First-principles data

PBE0 run on monoclinic In₄GaAsPSb₃ (Cm, No. 8) (remark: doubtful: it includes the strain energy of another functional's geometry) finished: alloy formation enthalpy from the Cm parent compounds In₄GaAs₂Sb₃ and In₄GaP₂Sb₃ = 0.283 meV atom⁻¹